* NbSiC2 (P6_3mc), substitutional Ga impurity at the Si site, 1 out of 8: DFT-PBEsol density of electronic states g(E) within roughly 0.4 eV on either side of the Fermi level 0.368 states/eV per atom
* GeSSe (P3m1): PBE+D3(BJ) density of electronic states g(E) within roughly 0.4 eV on either side of the Fermi level 0.230 states/eV per atom
* SrGa4 (I4/mmm), substitutional Cd impurity at the Ga site (4-fold site), Cd doping level: 12.5%: DFT (LDA) density of electronic states g(E) within roughly 0.4 eV on either side of the Fermi level 0.273 states/eV per atom
* FeCo2Ni (P4/mmm), substitutional Zn impurity at the Ni site, Zn doping level: 25%: RPBE density of electronic states g(E) within roughly 0.4 eV on either side of the Fermi level 0.896 states/eV per atom, spin polarisation in the vicinity of the Fermi level -53.09 %, net spin magnetic moment per cell 24.91 μ_B, maximum local spin moment 2.668 μ_B
* Be4NiSi (F-43m): DFT-PBE (remark: doubtful) density of electronic states g(E) within roughly 0.4 eV on either side of the Fermi level 0.240 states/eV per atom
* TaNb2N3 (P-6m2), W substituting for Nb, 1 in 8: DFT (LDA) (remark: doubtful: the average over energy may be far from the value at the Fermi level itself, and can even change the other way) density of electronic states g(E) within roughly 0.4 eV on either side of the Fermi level 0.099 states/eV per atom
* SnReS4 (P-6m2), substitutional I impurity at the S site (next to 3 Re), 1 out of 16: optB88-vdW density of electronic states g(E) within roughly 0.4 eV on either side of the Fermi level 0.481 states/eV per atom
* RuCuAg (I4mm), neutral interstitial C atom, simulation box of 27 atoms: DFT-PBEsol density of electronic states g(E) within roughly 0.4 eV on either side of the Fermi level 0.786 states/eV per atom
* ScZrGa2Ge2 (Amm2): DFT (LDA) density of electronic states g(E) within roughly 0.4 eV on either side of the Fermi level 0.434 states/eV per atom
* ordered NbS1.5Se0.5 (P3m1): DFT (LDA) (remark: doubtful) density of electronic states g(E) within roughly 0.4 eV on either side of the Fermi level 0.689 states/eV per atom
* Nb2CAl (R-3m), substitutional Ga impurity at the Al site, Ga doping level: 25%: DFT (LDA) density of electronic states g(E) within roughly 0.4 eV on either side of the Fermi level 0.522 states/eV per atom
* HFeO2 (Pmn2_1): DFT-r2SCAN density of electronic states g(E) within roughly 0.4 eV on either side of the Fermi level 0.073 states/eV per atom, spin polarisation in the vicinity of the Fermi level -54.28 %, maximum local spin moment 3.948 μ_B [experiment: HFeO2 (α (goethite), Pnma): ordered moment = 4 μB (for Fe)]